DFT results

compound  symmetry  system  theory  result
La2Ni2In  P4/mbm, tetragonal  (201) slab  PET-MAD, on a structure that it relaxed and DFT didn't  adsorption energy of N by a learned potential, which relaxed the structure -1.44 eV
La2Pd2Pb  P4/mbm  (201) surface  learned potential, on a structure that it relaxed and DFT didn't  adsorption energy of N by a learned potential, which relaxed the structure -0.25 eV
TaCo2Ni  P4/mmm, tetragonal  (111) slab  learned potential, on a structure that it relaxed and DFT didn't  adsorption energy of N by a learned potential, which relaxed the structure -0.63 eV
CsCl-type ZrRu  -  (110) slab  PET-MAD, on a structure that it relaxed and DFT didn't  adsorption energy of N by a learned potential, which relaxed the structure -1.40 eV
Re2Si  I4/mmm, tetragonal  (110) slab  PET-MAD, on a structure that it relaxed and DFT didn't  adsorption energy of N by a learned potential, which relaxed the structure -0.96 eV
Hf2CuAl5  P4/mmm, tetragonal  (112) slab  learned potential, on a structure that it relaxed and DFT didn't  adsorption energy of N by a learned potential, which relaxed the structure -1.97 eV
orthorhombic RuB2  -  (110) slab  learned potential, on a structure that it relaxed and DFT didn't  adsorption energy of N by a learned potential, which relaxed the structure 0.11 eV; adsorption energy of O by a learned potential, which relaxed the structure -0.52 eV; adsorption energy of N less that of O by a learned potential, which relaxed the structure 0.63 eV
hP6-WB2  -  (10-10) slab  learned potential, on a structure that it relaxed and DFT didn't  adsorption energy of N by a learned potential, which relaxed the structure -1.35 eV; adsorption energy of O by a learned potential, which relaxed the structure -1.62 eV; adsorption energy of N less that of O by a learned potential, which relaxed the structure 0.27 eV
ordered W0.5Mo0.5C  Imm2, orthorhombic  (001) slab  learned potential, on a structure that it relaxed and DFT didn't  adsorption energy of N by a learned potential, which relaxed the structure -1.29 eV
CaRh3  R-3m, rhombohedral  (0001) slab  PET-MAD, on a structure that it relaxed and DFT didn't  adsorption energy of N by a learned potential, which relaxed the structure -0.72 eV
B2 ScRu  Pm-3m  (110) surface  PET-MAD, on a structure that it relaxed and DFT didn't  adsorption energy of N by a learned potential, which relaxed the structure -1.91 eV
Ru2Si  Pnma, orthorhombic  (013) slab  learned potential, on a structure that it relaxed and DFT didn't  adsorption energy of N by a learned potential, which relaxed the structure -0.74 eV; adsorption energy of O by a learned potential, which relaxed the structure -0.30 eV; adsorption energy of N less that of O by a learned potential, which relaxed the structure -0.44 eV
SrZnSi  P63/mmc, hexagonal  (10-12) slab  PET-MAD, on a structure that it relaxed and DFT didn't  adsorption energy of N by a learned potential, which relaxed the structure -0.90 eV
LiFeP  P4/nmm, tetragonal  (001) slab  learned potential, on a structure that it relaxed and DFT didn't  adsorption energy of N by a learned potential, which relaxed the structure 0.84 eV
Rh6IrPt4  C2/m, monoclinic  (31-1) slab  PET-MAD, on a structure that it relaxed and DFT didn't  adsorption energy of N by a learned potential, which relaxed the structure -0.42 eV; adsorption energy of O by a learned potential, which relaxed the structure 0.09 eV; adsorption energy of N less that of O by a learned potential, which relaxed the structure -0.51 eV